First-principles data

Co2Pt3Ni in P-3, No. 147; PBEsol; lattice parameter along the a axis: 5.292 Å; cell parameter along the c axis: 6.445 Å
Rb4BeP2, (11-20) slab, about 9 Å thick (on the ordered crystal's own axes); HSE06; theoretical E_g (direct): 0.783 eV
NaBrF2 in P63/mmc, Te substituting for Br, 1 in 8; HLE17; largest on-site spin moment: 0.507 μB
SrIrZnO5 in C2/c, neutral Zn vacancy, 32-atom cell, from the pure elements; PBEsol (remark: doubtful); energy of formation: 3.6 eV
Fe3Co3Pt2Ni2 in P4mm, (110) surface, 3.9 Å film; PBEsol; vacuum work function: 5.2 eV
K2AgVSe4(100) slab in Fddd, No. 70, 5.9 Å film; HSE06; theoretical bandgap energy: 1.0 eV
ZrSnS2Se2 in Pmn2_1, No. 31, freestanding sheet, 2 layers; MS-B86bl (remark: doubtful); E_vac − E_VBM: 6.2 eV
Cd4SSe2Te in I-42m, Br substituting for Se, 1 in 8; HSE06 (remark: doubtful: it includes the strain energy of another functional's geometry); ΔE_sub: 1.0 eV